First-principles data

r²SCAN+rVV10 gives the reaction Ge-O + HCl → Ge-Cl + H-O of one molecule with one Ge-O bond in GeO2 (amorphous) (product state for one 1.75 Å Ge–O bond chosen for a low-energy transition state, attacked Ge bonded to 4 O, leaving O bonded to 2 Ge with a bond angle of 119°) (remark: a learned potential made the glass) a distance from the attacked Ge to the leaving O of 2.84 Å, a distance from the attacked Ge to the molecule's Cl of 2.13 Å, a distance from the molecule's Cl to the transferred H of 3.40 Å and a distance from the leaving O to the transferred H of 0.98 Å.